Q: What does r²SCAN give for Ta<sub>2</sub>PtBe<sub>2</sub> (101) (P4/mbm, No. 127)?
A: The surface energy is 3.20 J/m².

Task: estimate the r2SCAN+rVV10 result for the (20-1) surface of AgCd2InSe4 (Cm).
Answer: surface energy 0.47 J/m²

Task: estimate the r²SCAN result for FePd<sub>8</sub> (301) (I4/mmm, No. 139).
Answer: surface energy 1.57 J/m²

Q: What does r²SCAN give for ScNbPd<sub>2</sub>Sn<sub>2</sub> (11-26) (R3m, No. 160) (remark: may be polar)?
A: The surface energy is 1.65 J/m².

Task: estimate the r²SCAN result for RhCuB (011) (Fdd2, No. 43).
Answer: surface energy 1.95 J/m²

Q: What does r2SCAN+U give for BaHo<sub>2</sub>NiO<sub>5</sub> (013) (Immm, No. 71)?
A: The surface energy is 1.11 J/m².

Q: What does r2SCAN+D4 give for SbAs<sub>3</sub>Te<sub>6</sub> (201) (Cm, No. 8)?
A: The surface energy is 0.19 J/m².

Q: What does r2SCAN+rVV10 give for Cd<sub>2</sub>SiS<sub>4</sub> (103) (I-4, No. 82) (remark: may be polar)?
A: The surface energy is 0.76 J/m².

Task: estimate the r²SCAN result for the (101) surface of Cu2InGaS4 (I-4).
Answer: surface energy 0.53 J/m²

Task: estimate the r²SCAN result for Cu<sub>2</sub>ZnSnS<sub>4</sub> (111) (I-42m, No. 121) (remark: may be polar).
Answer: surface energy 0.55 J/m²

Task: estimate the r2SCAN+rVV10 result for tetragonal AgInSe<sub>2</sub> (110).
Answer: surface energy 0.45 J/m²

Q: What does r²SCAN give for the (140) surface of PrScO3 (Pnma)?
A: The surface energy is 1.54 J/m².

Q: What does r²SCAN give for Cu<sub>2</sub>MgIn<sub>2</sub>S<sub>5</sub> (221) (C2, No. 5)?
A: The surface energy is 0.59 J/m².

Q: What does r²SCAN give for TiCuGa<sub>2</sub> (111) (P4/mmm, No. 123)?
A: The surface energy is 1.67 J/m².

Q: What does r2SCAN+rVV10 give for the (213) surface of K2CuCl5 (I4mm) (remark: may be polar)?
A: The surface energy is 0.23 J/m².

Q: What does r²SCAN give for Sc<sub>2</sub>Ti<sub>2</sub>O<sub>7</sub> (100) (Fd-3m, No. 227) (remark: perhaps lowered by a distortion)?
A: The surface energy is 1.25 J/m².

Task: estimate the r2SCAN+rVV10 result for SrCuSbOSe<sub>2</sub> (20-1) (P2<sub>1</sub>/m, No. 11).
Answer: surface energy 0.60 J/m²

Q: What does r²SCAN give for Ga<sub>4</sub>C<sub>3</sub> (0001) (R-3m, No. 166)?
A: The surface energy is 0.49 J/m².

Task: estimate the PBEsol result for LaMg<sub>2</sub>P<sub>2</sub> (0001) (P-3m1, No. 164).
Answer: surface energy 0.78 J/m²

Q: What does r²SCAN give for SrAg<sub>4</sub>Ge<sub>2</sub> (041) (Cmmm, No. 65)?
A: The surface energy is 0.75 J/m².

Q: What does r²SCAN give for Mg<sub>5</sub>ZnO<sub>6</sub> (131) (C2/m, No. 12)?
A: The surface energy is 1.05 J/m².

Q: What does r2SCAN+U give for the (100) surface of Bi3FeO7 (P21)?
A: The surface energy is 0.61 J/m².

Task: estimate the r²SCAN result for Ti<sub>3</sub>Mn (110) (Fm-3m, No. 225).
Answer: surface energy 1.91 J/m²

Q: What does r²SCAN give for Ag<sub>2</sub>HgSnTeS<sub>3</sub> (110) (Cm, No. 8)?
A: The surface energy is 0.28 J/m².

Task: estimate the r2SCAN+rVV10 result for Zn<sub>3</sub>Al<sub>2</sub>Te<sub>6</sub> (21-1) (C2, No. 5).
Answer: surface energy 0.51 J/m²

Q: What does r2SCAN+rVV10 give for SrGa<sub>4</sub>Se<sub>7</sub> (010) (Pc, No. 7)?
A: The surface energy is 0.49 J/m².

Task: estimate the r²SCAN result for Li<sub>6</sub>In<sub>3</sub>Sn (101) (P2<sub>1</sub>/m, No. 11).
Answer: surface energy 0.49 J/m²

Task: estimate the r2SCAN+rVV10 result for the (100) surface of LiZr2S4 (Fd-3m).
Answer: surface energy 0.69 J/m²

Task: estimate the r²SCAN result for V<sub>5</sub>Ge<sub>2</sub>B (112) (I4/mcm, No. 140).
Answer: surface energy 2.24 J/m²

Q: What does r2SCAN+rVV10 give for orthorhombic CdP<sub>2</sub> (100)?
A: The surface energy is 0.62 J/m².

Task: estimate the r²SCAN result for ThMg (001) (P4/nmm, No. 129).
Answer: surface energy 0.81 J/m²

Task: estimate the r²SCAN result for the (11-23) facet of Ag<sub>6</sub>(TeO<sub>6</sub>)(O<sub>2</sub>) (R-3, No. 148).
Answer: surface energy 0.58 J/m²